Simulation summary

Compound  Symmetry  System  Method  Result
Ca2CuF8  C2/m  (100) surface, 4.4 Å film  DFT-r2SCAN  average nearest-neighbor distance 1.976 Å; z_max − z_min of the slab's atomic positions 2.486 Å; shortest interatomic distance 1.753 Å
rhombohedral GeSbTe₃  R3m  freestanding sheet, 1-layer  r2SCAN+rVV10  average nearest-neighbor distance 2.914 Å; separation of the outermost nuclei along the surface normal 7.312 Å; unit-cell parameter a 4.078 Å
CdZnO2  Pna21  (010) surface, 3.4 Å film  DFT-HSE06  average nearest-neighbor distance 1.894 Å; z_max − z_min of the slab's atomic positions 1.926 Å; shortest interatomic distance 1.820 Å
trigonal NiAuIn₂  P-3m1  (10-10) face, d_slab = 3.6 Å  DFT-r2SCAN  average nearest-neighbor distance 2.580 Å; z_max − z_min of the slab's atomic positions 2.019 Å; shortest interatomic distance 2.572 Å
Au5In2Sb2  P-3m1  (11-20) surface, 8.2 Å film  DFT-r2SCAN  average nearest-neighbor distance 2.754 Å; z_max − z_min of the slab's atomic positions 6.479 Å; shortest interatomic distance 2.711 Å
NiAs-type IrSn  P6₃/mmc  (110) face, d_slab = 10.4 Å  DFT-r2SCAN  average nearest-neighbor distance 2.649 Å; z_max − z_min of the slab's atomic positions 8.579 Å; shortest interatomic distance 2.615 Å
SrMg2InSn  I4mm  (100) surface, 4.7 Å film  DFT-r2SCAN  average nearest-neighbor distance 2.963 Å; z_max − z_min of the slab's atomic positions 2.495 Å; shortest interatomic distance 2.857 Å
rhombohedral SrNiCuSi  R3m  (11-20) face, d_slab = 8.1 Å  DFT-r2SCAN  average nearest-neighbor distance 2.466 Å; z_max − z_min of the slab's atomic positions 6.836 Å; shortest interatomic distance 2.220 Å
tetragonal Hg₂ZnTe₃  I-4m2  (100) face, d_slab = 11.2 Å  DFT-HSE06  average nearest-neighbor distance 2.718 Å; z_max − z_min of the slab's atomic positions 9.598 Å; shortest interatomic distance 2.605 Å
monoclinic Pd₅Se  C2/m  (100) face, d_slab = 11.5 Å  DFT-r2SCAN  average nearest-neighbor distance 2.508 Å; z_max − z_min of the slab's atomic positions 10.36 Å; shortest interatomic distance 2.339 Å
Hg2ZnSeTe2  Cm  (010) surface, 6.6 Å film  DFT-r2SCAN  average nearest-neighbor distance 2.575 Å; z_max − z_min of the slab's atomic positions 5.013 Å; shortest interatomic distance 2.380 Å
K5AuP2  R-3m  (11-20) surface, 5.6 Å film  DFT-PBEsol  average nearest-neighbor distance 2.836 Å; z_max − z_min of the slab's atomic positions 3.464 Å; shortest interatomic distance 2.364 Å
RhAgTe4  P2/m  (100) surface, 15.4 Å film  DFT-r2SCAN  average nearest-neighbor distance 2.666 Å; z_max − z_min of the slab's atomic positions 13.79 Å; shortest interatomic distance 2.603 Å
tetragonal ordered Ga₀.₈Al₀.₂Sb  I-4m2  (100) face, d_slab = 4.3 Å  DFT-HSE06  average nearest-neighbor distance 2.610 Å; z_max − z_min of the slab's atomic positions 3.186 Å; shortest interatomic distance 2.607 Å
MgSc2Se  R-3m  (11-20) surface, 7.2 Å film  DFT-r2SCAN  average nearest-neighbor distance 2.717 Å; z_max − z_min of the slab's atomic positions 6.073 Å; shortest interatomic distance 2.623 Å
monoclinic LaN₂  C2/c  (010) face, d_slab = 6.1 Å  DFT-r2SCAN  average nearest-neighbor distance 1.670 Å; z_max − z_min of the slab's atomic positions 4.941 Å; shortest interatomic distance 1.252 Å